## tetragonal Cd1 Sc2 Se4 (space group I4_1/amd), Pb dopant on a Sc site (Pb_Sc), site fraction 1/8
MACE-MPA-0 (machine-learned potential) results
energy of substitution: 3.6 eV

## orthorhombic Ba2 Bi1 K1 O5 (space group Immm), N dopant on an O site (N_O) (next to 1 Bi), site fraction 1/20
vdW-DF-C09 results
remark: doubtful: it includes the strain energy of another functional's geometry
energy of substitution: 4.5 eV

## trigonal Mo4 Ta2 W3 (space group P-3m1), Fe dopant on a Mo site (Fe_Mo) (next to 1 Mo, 3 Ta and 4 W), site fraction 1/16
PET-OMat-S (machine-learned potential) results
energy of substitution: 0.9 eV

## MgGeP2 (space group I-42d), Pd substituting for Ge, 1 in 10
PET-OMat-S (machine-learned potential) results
energy of substitution: 1.5 eV

## hexagonal Co13 Rh3 (space group P-6m2), Cu dopant on a Rh site (Cu_Rh) (site 1 of 2), site fraction 1/9
MACE-MPA-0 (machine-learned potential) results
energy of substitution: 0.3 eV

## L10 NiFe, Sb dopant on a Fe site (Sb_Fe), site fraction 1/16
DFT-r2SCAN results
energy of substitution: 0.7 eV

## orthorhombic ordered HgS0.4Te0.6 (space group F222), Bi dopant on a Te site (Bi_Te) (site 1 of 2), site fraction 1/9
optB86b-vdW results
remark: doubtful: it includes the strain energy of another functional's geometry
energy of substitution: 1.1 eV

## trigonal Hf1 S3 Sn1 Te1 (space group P3m1), Cl dopant on a S site (Cl_S) (site 1 of 3), site fraction 1/12
SevenNet-0 (machine-learned potential) results
remark: doubtful: it includes the strain energy of another functional's geometry
energy of substitution: -0.4 eV